First-principles data

AlCu2Ti [#225], Pt incorporated on the Cu sublattice (PtCu), 1 in every 16 substituted; revTPSS; density of electronic states g(E) within roughly 0.4 eV on either side of the Fermi level 0.428 states/eV per atom
Ni3Ti-type Pt3Ti, La incorporated on the Ti sublattice (LaTi) (site 2 of 2), 1 in every 8 substituted; MS-B86bl; density of electronic states g(E) within roughly 0.4 eV on either side of the Fermi level 0.458 states/eV per atom
NiRhZrMg [#216], neutral antisite Rh on the Zr sublattice (RhZr), supercell size: 32 atoms; HSE06; density of electronic states g(E) within roughly 0.4 eV on either side of the Fermi level 0.489 states/eV per atom
CoMoVTi [#99], Au incorporated on the Co sublattice (Au(Co)), 1 in every 8 substituted; HISS; density of electronic states g(E) within roughly 0.4 eV on either side of the Fermi level 0.385 states/eV per atom
NpP [Fm-3m], Hf substituting for Np, 1 in 16; PBEsol; density of electronic states g(E) within roughly 0.4 eV on either side of the Fermi level 2.768 states/eV per atom; spin polarization near the Fermi level 83.31 %; net μ_spin per cell 53.19 μ_B; largest single-site spin moment (m_max) 3.137 μ_B
Cu6Ba2P3 [#189], Sr incorporated on the Ba sublattice (SrBa), 1 in every 6 substituted; r2SCAN+SOC; density of electronic states g(E) within roughly 0.4 eV on either side of the Fermi level 0.223 states/eV per atom
MoSi2-type PdTi2 [#139]; N12; density of electronic states g(E) within roughly 0.4 eV on either side of the Fermi level 0.875 states/eV per atom
MoV2B4 [#71], C incorporated on the B sublattice (C(B)) (9-fold site), 1 in every 20 substituted; r²SCAN; density of electronic states g(E) within roughly 0.4 eV on either side of the Fermi level 0.400 states/eV per atom
In3Ni2 [#164], Ru incorporated on the Ni sublattice (RuNi), 1 in every 12 substituted; r²SCAN; density of electronic states g(E) within roughly 0.4 eV on either side of the Fermi level 0.368 states/eV per atom
In3AuBa [#42]; PBEsol; density of electronic states g(E) within roughly 0.4 eV on either side of the Fermi level 0.428 states/eV per atom
SrCo2Ga3 [Cmcm]; optB86b-vdW; density of electronic states g(E) within roughly 0.4 eV on either side of the Fermi level 0.738 states/eV per atom
In2Pt8P [#65]; r²SCAN; density of electronic states g(E) within roughly 0.4 eV on either side of the Fermi level 0.441 states/eV per atom
BaBi4O6Cl2 [I4/mmm], S substituting for Cl, 1 in 4; r²SCAN; density of electronic states g(E) within roughly 0.4 eV on either side of the Fermi level 0.333 states/eV per atom
Sc4Y [#12], neutral antisite Y on the Sc sublattice (YSc), supercell size: 30 atoms; vdW-DF2; density of electronic states g(E) within roughly 0.4 eV on either side of the Fermi level 1.841 states/eV per atom
Ta3Si2 [P4/mbm], Sn substituting for Si, 1 in 12; PBEsol; density of electronic states g(E) within roughly 0.4 eV on either side of the Fermi level 0.527 states/eV per atom
NiCo5Mn6 [#71]; PBEsol; density of electronic states g(E) within roughly 0.4 eV on either side of the Fermi level 0.893 states/eV per atom; spin polarization near the Fermi level 58.98 %; isotropic shear modulus μ (Hill approximation) 110.8 GPa; E_Hill 283.2 GPa; largest single-site spin moment (m_max) 2.903 μ_B; Poisson's ratio (Voigt–Reuss–Hill average) 0.278